Calculated properties

Bi$_2$OsZr$_6$ (space group P-62m) | DFT (r2SCAN) | density: 9.39 g/cm³ | energy above competing phases: -21 meV/atom | cohesive energy: 5.65 eV/atom | states at Fermi level: 0.82 per eV per atom